{"formula": "gaseous Rh(C2H4)2⁺", "case": "singlet, cation of: bis(ethylene)rhodium", "xc": "r2SCAN-D4//ωB97X-D3(BJ)", "remark": "a ground state's spin is unsure", "Eel(S = 1) − Eel(S = 0) [eV]": 0.24}
{"formula": "gaseous PtCp(OH)", "case": "name: (cyclopentadienyl)(hydroxo)platinum", "xc": "ωB97M-V//ωB97X-D3(BJ)", "Eel(S = 1) − Eel(S = 0) [eV]": 0.35}
{"formula": "gaseous W(NtBu)2", "case": "name: bis(tert-butylimido)tungsten", "xc": "r2SCAN-D4//ωB97X-D3(BJ)", "Eel(S = 1) − Eel(S = 0) [eV]": 0.25}
{"formula": "gaseous Rh(PF3)⁻", "case": "singlet, anion of: (trifluorophosphine)rhodium", "xc": "PBE0-D3(BJ)//ωB97X-D3(BJ)", "Eel(S = 1) − Eel(S = 0) [eV]": 0.50}
{"formula": "gaseous Rh(CO)(PF3)⁺", "case": "singlet, cation of: carbonyl(trifluorophosphine)rhodium", "xc": "B2GP-PLYP-D3(BJ)//ωB97X-D3(BJ)", "Eel(S = 1) − Eel(S = 0) [eV]": 0.42}
{"formula": "gaseous Rh(iPr-amd)", "case": "name: (N,N'-diisopropylacetamidinato)rhodium", "xc": "PBE0-D3(BJ)//ωB97X-D3(BJ)", "remark": "a ground state's spin is unsure", "Eel(S = 1) − Eel(S = 0) [eV]": 0.03}
{"formula": "gaseous IrOCl", "case": "name: chlorooxoiridium", "xc": "ωB97M-V//ωB97X-D3(BJ)", "Eel(S = 1) − Eel(S = 0) [eV]": 0.30}
{"formula": "gaseous IrH2F2⁻", "case": "singlet, anion of: difluorodihydridoiridium", "xc": "B2GP-PLYP-D3(BJ)//ωB97X-D3(BJ)", "Eel(S = 1) − Eel(S = 0) [eV]": 0.49}
{"formula": "gaseous WCp(CO)(NO)", "case": "name: carbonyl(cyclopentadienyl)(nitrosyl)tungsten", "xc": "r2SCAN-D4//ωB97X-D3(BJ)", "remark": "a ground state's spin is unsure", "Eel(S = 1) − Eel(S = 0) [eV]": 0.09}
{"formula": "gaseous RuO2(OH)⁺", "case": "singlet, cation of: hydroxodioxoruthenium", "xc": "B2GP-PLYP-D3(BJ)//ωB97X-D3(BJ)", "Eel(S = 1) − Eel(S = 0) [eV]": 1.53}
{"formula": "gaseous Hf(NMe2)⁺", "case": "singlet, cation of: (dimethylamido)hafnium", "xc": "r2SCAN-D4//ωB97X-D3(BJ)", "Eel(S = 1) − Eel(S = 0) [eV]": 0.22}
{"formula": "gaseous La(NH2)2⁻", "case": "singlet, anion of: diamidolanthanum", "xc": "ωB97M-V//ωB97X-D3(BJ)", "Eel(S = 1) − Eel(S = 0) [eV]": 0.66}
{"formula": "gaseous OsOCl3⁻", "case": "singlet, anion of: trichlorooxoosmium", "xc": "ωB97M-V//ωB97X-D3(BJ)", "Eel(S = 1) − Eel(S = 0) [eV]": 0.40}
{"formula": "gaseous Rh(OH)2⁺", "case": "singlet, cation of: dihydroxorhodium", "xc": "B2GP-PLYP-D3(BJ)//ωB97X-D3(BJ)", "remark": "a ground state's spin is unsure", "Eel(S = 1) − Eel(S = 0) [eV]": 0.16, "electronic spin-state splitting (quintet minus singlet) [eV]": 0.34}
{"formula": "gaseous Ti(OiPr)3⁻", "case": "singlet, anion of: triisopropoxotitanium", "xc": "r2SCAN-D4//ωB97X-D3(BJ)", "Eel(S = 1) − Eel(S = 0) [eV]": 0.23}
{"formula": "gaseous Zr(OtBu)2", "case": "name: bis(tert-butoxo)zirconium", "xc": "B2GP-PLYP-D3(BJ)//ωB97X-D3(BJ)", "Eel(S = 1) − Eel(S = 0) [eV]": 0.05}